Computed values

When CH3CH(CH3)OH adsorbed on Ru(0001) precovered with 1.9 chd per nm² (1.59 nm² cell, chd: 1,3-cyclohexadiene) is calculated with rev-vdW-DF2 (remark: this method missed its lab check on clean surfaces), the adsorption energy E$_{ads}$ (negative = bound) is -0.76 eV.